formula & method & valence band offset (film relative to the substrate) [eV] & conduction band offset (film relative to the substrate) [eV] \\
\hline
orthorhombic thorium disulfide (100) on cubic barium stannate (100) & r²SCAN+rVV10 with HSE06 band edges & -0.190 & -1.13 \\
Pca21 Bi2MoO6(110) on Fd-3m Ge(100), fit 2 & r²SCAN+rVV10 with HSE06 band edges & -2.93 & -0.552 \\
orthorhombic antimony selenide (101) on trigonal BaMg$_2$Sb$_2$ (0001), coincidence cell 2 & r²SCAN+rVV10 with HSE06 band edges & -1.10 & -0.927 \\
F-43m BeSe(100) on I-4 Cu2ZnSnS4(100), fit 2 & r²SCAN+rVV10 with HSE06 band edges & -0.616 & 1.39 \\
tetragonal zinc silicon arsenide (110) on cubic strontium chloride (110) & r²SCAN+rVV10 with HSE06 band edges & 3.19 & -1.76 \\
orthorhombic zinc germanium nitride (010) on orthorhombic magnesium silicon nitride (010), coincidence cell 2 & r²SCAN+rVV10 with HSE06 band edges & 0.615 & -1.71 \\
β-PbF$_2$ (111) on orthorhombic Ag$_5$SbS$_4$ (110) & r²SCAN+rVV10 with HSE06 band edges & -1.87 & 2.08 \\
orthorhombic disilicon dinitride oxide (010) on cubic silicon (111) & r²SCAN+rVV10 with HSE06 band edges & -2.42 & 3.12 \\